We ran RPBE on r²SCAN geometries on In diffusion via vacancies in cubic OsAl (Pm-3m, No. 221) (on Al's site, paired with a vacancy of Al) (remark: the same calculation in r2SCAN missed its lab check; an upper bound) and found that its Ea for diffusion at constant cv is 3.32 eV.

We ran LAK on r²SCAN geometries on an O atom (bonded to 4 In; 3.82 Å from the defect) at an O vacancy (charge +2; the missing O was bonded to 3 In; nearest metals In at 2.3 Å, In at 2.3 Å, In at 2.4 Å, Zn at 3.1 Å and In at 3.6 Å) in a-InZnO (In:Zn = 2:1) (remark: such values missed their lab check; a learned potential made the glass) and found that its nuclear quadrupole coupling constant C_Q of ¹⁷O is -0.47 MHz.

When the reaction Ru(dmbd)(CO)3* → Ru(CH3C(CH)C(CH2)CH3)(CO)3* + H* on Ru(10-15) precovered with 1.2 dmbd per nm² (1.69 nm² cell, dmbd: 2,3-dimethylbutadiene) is calculated with harmonic transition-state theory on RPBE//rev-vdW-DF2 (remark: may be too fast, as any rise to the separated fragments isn't counted), the log₁₀ of the reaction probability per gas-surface collision at 300 °C, without blocking by the layer is -6.0.

We ran r2SCAN meta-GGA on an O atom (bonded to 3 In and 1 Ga; 2.94 Å from the defect) at an O vacancy holding one H (charge +1; as H on metal; the missing O was bonded to 4 In; nearest metals In at 2.1 Å, In at 2.1 Å, In at 2.4 Å, In at 2.5 Å and Ga at 3.4 Å) in a-InGaO (In:Ga = 2:1) (remark: not checked against measurements; a learned potential made the glass; without the cell's charged background, about 0.2 eV higher per unit of positive charge; with the core hole its sign may differ) and found that its O 1s binding energy shift in the initial-state approximation, relative to the O mean in the pristine film is 0.49 eV and its initial-state O 1s core-level shift (CLS) from the same atom's binding energy in the pristine structure is 0.22 eV.

When an ordered monolayer of the silanetriol C10H7F17O3Si (O-H* + R-Si(OH)3 → O-Si(OH)2R* + H2O, R = 1H,1H,2H,2H-perfluorodecyl) on hydroxylated rutile SnO2(110), with 4.7 terminal OH and 4.7 bridging OH per nm² (3.11 molecules per nm², 2 per cell) is calculated with BEEF-vdW on rev-vdW-DF2 geometries (remark: not checked against measurements; sensitive to the slab's thickness; the silanes aren't cross-linked), the monolayer formation energy per molecule from the uncoated substrate and the vapor (negative values favorable) is -1.07 eV.

When the splitting of Al(CH2CHCH2)I* into AlI* and CH2CHCH2* on the Ni2Al3(10-11) surface with aluminum as the outermost layer is calculated with rev-vdW-DF2, the dTS(Al-C), breaking bond is 3.06 Å, the imaginary frequency of the transition state (magnitude, rigid slab) is 31 cm-1 and the zero-point energy correction to the forward activation energy is 0.01 eV.

When the aqueous conversion of [Cd(C6H5O7)(OH)(H2O)]²⁻ (roughly trigonal bipyramidal, singlet, ligand bound by 1 alcohol OH and 2 carboxyl O, protonated at coordinated alcohol O) to [Cd(C6H5O7)(OH)]²⁻ (tetrahedral, singlet, ligand bound by 1 alcohol OH and 2 carboxyl O, protonated at coordinated alcohol O) (balanced by liquid water; ligand, in any protonation state: citrate) is calculated with r²SCAN-D4/SMD//B3LYP-D4 with no outer waters (remark: not checked against measurements), the standard Gibbs free energy change at 25 °C is 1.7 kJ mol⁻¹.

We ran HSE06 ΔSCF on r²SCAN+rVV10 geometries on an O atom (bonded to H and O, and to Zr of the surface; donating an H bond to O) of intact adsorbed H2O2 on hydroxylated monoclinic ZrO2(-111), with 4.5 bridging OH per nm² (coverage 0.75 per nm²) (remark: not checked against measurements; at best metastable, as a reacted form is lower; a bond of the surface opens; less sure, as electrons probably drifted into a level that the hole pulls down) and found that its shift in oxygen 1s binding energy from that of oxygen bonded to hydrogen and oxygen in H2O2 vapor is -2.81 eV.

When B on C's site next to a vacancy of Si in 4H-SiC (P63mc) (on the hexagonal site of Si and the quasi-cubic site of C, net spin 0 μB at charge +3 and 1 μB at charge +2) is calculated with DD-r²SCAN (remark: it has rearranged away from the named sites; the spin is unsure; may be a broken-symmetry spin state; one charge is never the lowest (negative U)), the (3+/2+) defect level above the top of the valence band is 0.85 eV and the (3+/2+) defect level below the bottom of the conduction band is 2.65 eV.

When an excess Ag atom in non-crystalline Mo2C (relaxed from the largest voids, mean over sites) is calculated with r2SCAN meta-GGA (remark: not checked against measurements; a learned potential made the glass), the incorporation energy with respect to bulk Ag is 2.61 eV.

We ran r²SCAN+rVV10 on the ligand transfer F* + B(CH3)3 → CH3* + BF(CH3)2, which hands CH3 to a top Hf atom (originally bonded to 6 F) on amorphous-phase HfF4 (1.39 nm² cell) (remark: one site of one small amorphous model) and found that its r(C-Hf) at the TS, bond formed is 2.23 Å, its r(B-F) at the TS, bond formed is 1.45 Å, its boron-carbon distance in the transition-state geometry, for the bond that breaks is 2.42 Å, its fluorine-hafnium distance in the transition-state geometry, for the bond that breaks is 2.17 Å and its lower limit of the imaginary vibrational frequency at the transition state is 118 cm-1.

We ran DD-PBE0 on HSE06 geometries on a P-on-In antisite defect complexed with a N atom occupying a P lattice site (P_In–N_P) in zinc-blende InP (F-43m, No. 216) (charge +1, spin 1/2, about C3v symmetry, nucleus: In with 4 P at 2.54 to 2.61 Å, 7.05 Å from the atom with the most spin, mean of 3 alike) (remark: this charge is never the stable one) and found that its atomic spin population (Voronoi partitioning) is 0.004 electrons.

When the reaction SiH2I2* → SiHI2* + H* on Si-terminated IrSi(011) (axes b < a < c) precovered with 5.1 F per nm² (1.57 nm² cell) is calculated with RPBE//rev-vdW-DF2 (remark: any barrier to entering the layer is left out; the saddle is mainly another motion than the bond's breaking), the ETS − E(gas-phase reactant) is 0.59 eV.

When a Bi atom occupying a Ta lattice site (Bi_Ta) in hexagonal TaN (P-6m2, No. 187) is calculated with PBEsol on r²SCAN geometries (remark: not checked against measurements), the defect formation energy of dissolved Bi, chemical potentials fixed by bulk Bi and bulk Ta is 6.93 eV.

When an In atom (bonded to 5 O; 2.75 Å from the defect) at interstitial H (charge +1; as a hydroxyl; nearest metals Zn at 2.3 Å, Zn at 2.5 Å, In at 2.7 Å, In at 2.7 Å and In at 2.7 Å) in a-InZnO (In:Zn = 1:2) is calculated with LAK on r²SCAN geometries (remark: such values missed their lab check, which had only other elements; a learned potential made the glass; the sign means little, as η is near 1), the indium-115 quadrupolar coupling C_Q is -164 MHz.

We ran DD-PBE0 on HSE06 geometries on a Ta atom occupying a Hf lattice site complexed with a C atom occupying an O lattice site (Ta_Hf–C_O) in HfZrO4 (Pc, No. 7) (polar orthorhombic phase, Hf and Zr in alternate (001) planes, charge 0, spin 1/2, on the O site with 2 Hf and 1 Zr at a mean 2.11 Å, about C1 symmetry, nucleus: O with 1 Hf at 2.05 Å, 1 Ta at 2.11 Å and 1 Zr at 2.19 Å, 2.69 Å from the atom with the most spin) (remark: this charge is never the stable one) and found that its a_iso(¹⁷O) is -9.89 MHz, its axial component of the ¹⁷O hyperfine tensor, (A∥ − A_iso)/2 is -6.74 MHz, its e²qQ/h for ¹⁷O is 2.09 MHz and its atomic spin population (Voronoi partitioning) is 0.041 electrons.